Compound  System  Theory  Remark  EA [eV]
In2SeS  sheet, two layers, turned 180°, S over Se  HSE06@PBE  doubtful  4.1
ordered AgBr$_{0.5}$I$_{0.5}$  2D sheet  HSE06@PBE  doubtful  4.0
InGaSe2  sheet, two layers, parallel, Se over Se  LDA  doubtful  4.4
SnAt2  sheet, two layers, parallel, At over At  LDA+SOC  -  4.2
Mg2Ga2S5  sheet, two layers, turned 180°, S over S  HISS  -  3.5
PbAt$_2$  2D sheet, bilayer, 180° twist, At above subsurface At  HSE12  -  3.7
WSTe  sheet, two layers, parallel, S over Te  rev-vdW-DF2  doubtful  3.3
Po$_2$Bi$_2$S  2D sheet, two monolayers in the same orientation, polonium above sulfur  HSE06+D3  -  4.3
Sb$_2$S$_2$Te  2D sheet, bilayer, 0° twist, S atop S  GGA-PBEsol  -  4.8
zinc metastannate (ZnSnO$_3$)  2D sheet, two stacked monolayers, same orientation, oxygen above deeper-lying oxygen  HSE12s  doubtful  6.0
Pb$_2$Bi$_2$S$_5$  2D sheet, 2L, θ = 180°, S atop S  HSE  doubtful: the run may have ended in a false, metastable or unconverged electronic or spin state  5.1
ZrSeHI  2D sheet, two monolayers stacked with a 180° twist, selenium above iodine  LDA  doubtful  2.8
SnHgSe$_2$  2D sheet, two monolayers in the same orientation, selenium above tin  EV93  doubtful  3.6
PbZnSe$_2$  2D sheet  rev-vdW-DF2  doubtful  2.9
GaAlSeS  2D sheet, 2L, θ = 180°, Se atop Se  rVV10  doubtful  3.6
silicon phosphide (SiP)  2D sheet, bilayer, 0° twist, P atop P  r2SCAN+D3(BJ)  -  4.5
chromium sulfide chloride (CrSCl)  2D sheet, bilayer, 0° twist, Cl atop Cl  rVV10  doubtful  5.4
lutetium oxybromide (LuOBr)  2D sheet  LDA  -  3.7
SrH2S2  sheet, two layers, turned 180°, H over H  PBEsol+D3(BJ)  -  1.4
scandium(III) selenide (Sc$_2$Se$_3$)  2D sheet, bilayer, 0° twist, Se atop Se  mTASK  -  4.3
Ca$_2$In$_2$S$_5$  2D sheet  TASK  -  3.8
BSe  sheet  MS-B86bl  -  2.7
nickel dioxide (NiO$_2$)  2D sheet, two monolayers in the same orientation, oxygen above nickel  r2SCAN+D3(BJ)  -  7.0
GaSe  sheet, two layers, parallel, Se over a deeper Se  HSE06+D3  -  3.7
GaTeSiAs  2D sheet, bilayer, 0° twist, Te atop Te  HSE12  doubtful  4.3
CaMgSbI  2D sheet  HSE06+D3  -  3.5